Crystal & Symmetry & Theory & Result \\
\hline
ordered InSb0.75P0.25 & Pmm2 & r²SCAN+rVV10 & EFG tensor eigenvalue Vzz for P 1.56 ×10²¹ V/m²; (Vxx − Vyy)/Vzz at the P site 0.68 \\
MgAgInGa & R3m & r²SCAN & EFG tensor eigenvalue Vzz for In -2.50 ×10²¹ V/m²; (Vxx − Vyy)/Vzz at the In site 0.02; In quadrupolar coupling constant CQ (absolute value) 46.7 MHz; highest nuclear quadrupole resonance frequency of indium 7.78 MHz; EFG tensor eigenvalue Vzz for Ga 1.58 ×10²¹ V/m²; (Vxx − Vyy)/Vzz at the Ga site 0.01 \\
BaAs2Se4 & Cc & r²SCAN+rVV10 & EFG tensor eigenvalue Vzz for Ba -7.58 ×10²¹ V/m²; (Vxx − Vyy)/Vzz at the Ba site 0.48; Ba quadrupolar coupling constant CQ (absolute value) 43.3 MHz; highest nuclear quadrupole resonance frequency of barium 22.5 MHz \\
Ca3Cu8Zn & R3m & r²SCAN & EFG tensor eigenvalue Vzz for Zn -0.24 ×10²¹ V/m²; (Vxx − Vyy)/Vzz at the Zn site 0.00; Zn quadrupolar coupling constant CQ (absolute value) 0.699 MHz; highest nuclear quadrupole resonance frequency of zinc 0.210 MHz \\
Sc4Pd2CuAg & R-3m & r²SCAN & EFG tensor eigenvalue Vzz for Pd -0.11 ×10²¹ V/m²; (Vxx − Vyy)/Vzz at the Pd site 0.00; Pd quadrupolar coupling constant CQ (absolute value) 1.68 MHz; highest nuclear quadrupole resonance frequency of palladium 0.504 MHz; EFG tensor eigenvalue Vzz for Cu 0.66 ×10²¹ V/m²; (Vxx − Vyy)/Vzz at the Cu site 0.00 \\
C9H6FNO3S & P-1 & r²SCAN+rVV10 & EFG tensor eigenvalue Vzz for N 12.1 ×10²¹ V/m²; (Vxx − Vyy)/Vzz at the N site 0.73; N quadrupolar coupling constant CQ (absolute value) 6.00 MHz; highest nuclear quadrupole resonance frequency of nitrogen 5.59 MHz; EFG tensor eigenvalue Vzz for S 10.4 ×10²¹ V/m²; (Vxx − Vyy)/Vzz at the S site 0.31 \\
C18H10Cl2N2O & P-1 & r²SCAN+rVV10 & EFG tensor eigenvalue Vzz for O -16.7 ×10²¹ V/m²; (Vxx − Vyy)/Vzz at the O site 0.22; O quadrupolar coupling constant CQ (absolute value) 10.4 MHz; highest nuclear quadrupole resonance frequency of oxygen 3.08 MHz \\
LiCeOSe & P4/nmm & r²SCAN & EFG tensor eigenvalue Vzz for Li -0.029 ×10²¹ V/m²; (Vxx − Vyy)/Vzz at the Li site 0.12; Li quadrupolar coupling constant CQ (absolute value) 0.028 MHz; highest nuclear quadrupole resonance frequency of lithium 0.014 MHz; EFG tensor eigenvalue Vzz for O -0.51 ×10²¹ V/m²; (Vxx − Vyy)/Vzz at the O site 0.86 \\